the study of a defect (r2SCAN, against HSE06's band edges) run on disilicon dinitride oxide (space group No. 36), interstitial Cd finished: ΔE_f of the defect at midgap under optimal growth conditions for its formation = 3.72 eV, ΔE_f of the interstitial (E_F at mid-gap, μ of the pure element) = 3.72 eV
the study of a defect (r2SCAN, against HSE06's band edges) run on Ag2BeSiS4 (space group No. 82), interstitial H finished: ΔE_f of the defect at midgap under optimal growth conditions for its formation = 1.99 eV
the study of a defect (r2SCAN+rVV10, against HSE06's band edges) run on In4As3P (space group No. 25), In-site Fe finished: ΔE_f of the defect at midgap under optimal growth conditions for its formation = 1.67 eV, ΔH_f of the defect at E_F = E_VBM + E_g/2 on its energetically preferred site, in its most favorable growth limit = 1.67 eV
the study of a defect (r2SCAN+rVV10, against HSE06's band edges) run on tetraindium tritelluride (space group No. 58), interstitial Cl finished: ΔE_f of the defect at midgap under optimal growth conditions for its formation = 0.90 eV, ΔE_f of the interstitial (E_F at mid-gap, μ of the pure element) = -1.11 eV
the study of a defect (r2SCAN+rVV10, against HSE06's band edges) run on MgHg2S3 (magnesium mercury sulfide) (space group No. 44), Mg-site Tl finished: ΔE_f of the defect at midgap under optimal growth conditions for its formation = -0.21 eV, ΔH_f of the defect at E_F = E_VBM + E_g/2 on its energetically preferred site, in its most favorable growth limit = -0.21 eV
the study of a defect (r2SCAN+rVV10, against HSE06's band edges) run on zirconium(IV) selenide (space group No. 164), interstitial Mg finished: ΔE_f of the defect at midgap under optimal growth conditions for its formation = -0.98 eV, ΔE_f of the interstitial (E_F at mid-gap, μ of the pure element) = -2.52 eV
the study of a defect (r2SCAN, against HSE06's band edges) run on Ag2ZnIn2S5 (silver zinc indium sulfide) (space group No. 8), interstitial Co finished: ΔE_f of the defect at midgap under optimal growth conditions for its formation = 1.53 eV, ΔE_f of the interstitial (E_F at mid-gap, μ of the pure element) = 1.19 eV
the study of a defect (r2SCAN+rVV10, against HSE06's band edges) run on bismuth trisulfide (space group No. 62), interstitial O finished: ΔE_f of the defect at midgap under optimal growth conditions for its formation = 1.24 eV, ΔE_f of the interstitial (E_F at mid-gap, μ of the pure element) = -0.73 eV
the study of a defect (r2SCAN+rVV10, against HSE06's band edges) run on tetrafluorobenzoquinone (space group No. 14), C-site Al finished: ΔE_f of the defect at midgap under optimal growth conditions for its formation = 4.69 eV
the study of a defect (r2SCAN+rVV10, against HSE06's band edges) run on CuHgInTe3 (copper mercury indium telluride) (space group No. 8), Te-site Sb finished: ΔE_f of the defect at midgap under optimal growth conditions for its formation = 0.42 eV
the study of a defect (r2SCAN, against HSE06's band edges) run on monoclinic HfO2 (space group P21/c), interstitial Co finished: ΔE_f of the defect at midgap under optimal growth conditions for its formation = 2.38 eV, ΔE_f of the interstitial (E_F at mid-gap, μ of the pure element) = 2.38 eV
the study of a defect (r2SCAN, against HSE06's band edges) run on Cd2OTe (space group I-42d), interstitial F finished: ΔE_f of the defect at midgap under optimal growth conditions for its formation = 0.31 eV, ΔE_f of the interstitial (E_F at mid-gap, μ of the pure element) = -3.06 eV
the study of a defect (r2SCAN, against HSE06's band edges) run on In3AlP4 (indium aluminum phosphide) (space group No. 215), interstitial Mg finished: ΔE_f of the defect at midgap under optimal growth conditions for its formation = 1.37 eV, ΔE_f of the interstitial (E_F at mid-gap, μ of the pure element) = 0.50 eV
the study of a defect (r2SCAN+rVV10, against HSE06's band edges) run on HgBeTe2 (space group I-42d), Sn on Te's site finished: ΔE_f of the defect at midgap under optimal growth conditions for its formation = 2.06 eV
the study of a defect (r2SCAN, against HSE06's band edges) run on monoclinic Y2MoO6, Mo vacancy finished: ΔE_f of the defect at midgap under optimal growth conditions for its formation = 6.37 eV
the study of a defect (r2SCAN, against HSE06's band edges, with one trapped carrier's self-interaction removed) run on beta-gallium sesquiselenide (space group No. 9), Ga-site Be finished: ΔE_f of the defect at midgap under optimal growth conditions for its formation = 0.20 eV, ΔH_f of the defect at E_F = E_VBM + E_g/2 on its energetically preferred site, in its most favorable growth limit = 0.20 eV